First-principles data

| compound | space group | method | result |
|---|---|---|---|
| GeVO₄ | I4₁md | r2SCAN+U | NN Ge–O separation 1.88 Å; NN V–O separation 1.88 Å |
| Cs₄AmF₁₀ | C2/m | r2SCAN | F–F nearest-neighbor distance 2.00 Å; NN Am–F separation 2.17 Å; NN Cs–F separation 2.91 Å |
| Fr₂SrF₄ | I4/mmm | r2SCAN | NN Sr–F separation 2.38 Å; NN Fr–F separation 2.96 Å |
| PuNBr | P4/nmm | r2SCAN+rVV10 | NN Pu–N separation 2.25 Å; NN Pu–Br separation 3.19 Å |
| Na3Ba2SrBiSb2 | Amm2 | r2SCAN+rVV10 | NN Na–Bi separation 3.21 Å; NN Na–Sb separation 3.22 Å; NN Sr–Bi separation 3.48 Å; NN Ba–Sb separation 3.58 Å |
| Hf2AuIn | P4/mmm | r2SCAN | NN Hf–Au separation 2.95 Å; In–In nearest-neighbor distance 3.10 Å |
| Pb2SnS2Cl2 | C2/m | r2SCAN+rVV10 | NN Pb–S separation 2.74 Å; NN Sn–S separation 2.83 Å; NN Sn–Cl separation 2.86 Å |
| CaTmInCl6 | P-31c | r2SCAN+rVV10 | NN Tm–Cl separation 2.60 Å; NN Ca–Cl separation 2.73 Å; NN In–Cl separation 3.14 Å |
| CmBr₂ | P6₃/mmc | r2SCAN+rVV10 | Cm–Br nearest-neighbor distance 2.96 Å |
| Ba₂CaCu₃O₆ | P4/mmm | r2SCAN+U | NN Cu–O separation 1.77 Å; NN Ca–O separation 2.47 Å; NN Ba–O separation 2.79 Å |
| ZrTiMn | Imma | r2SCAN | NN Ti–Mn separation 2.68 Å; NN Zr–Mn separation 3.11 Å |
| belloite (Cu(OH)Cl) | - | r2SCAN+U+rVV10 | NN O–H separation 0.98 Å; NN Cu–O separation 1.97 Å; NN H–Cl separation 2.24 Å |
| Pd₁₅AuBi₄ | P4/mmm | r2SCAN | NN Pd–Bi separation 2.78 Å; NN Pd–Au separation 2.82 Å; Pd–Pd nearest-neighbor distance 2.82 Å |
| C₇H₁₅NO₄ | P2₁ | r2SCAN+rVV10 | NN H–O separation 0.97 Å; NN C–H separation 1.08 Å; NN C–O separation 1.24 Å; NN C–N separation 1.49 Å |
| Zr₃CoZn | C2/m | r2SCAN | Co–Co nearest-neighbor distance 2.44 Å; Zn–Zn nearest-neighbor distance 2.45 Å; NN Zr–Co separation 2.46 Å |
| Ti₃S | P4₂/n | r2SCAN | NN Ti–S separation 2.45 Å |